Task: estimate the rev-vdW-DF2 result for the reaction HCOOH* → HCO* + OH* on Ru(0001) precovered with 2.5 acac per nm² (1.59 nm² cell, acac: acetylacetonate) (remark: this method missed its lab check on clean surfaces' barriers; the clean surface's cell may differ in width).
Answer: transition-state destabilization relative to the clean surface, both energies referenced to the gas (positive = less stable) 0.03 eV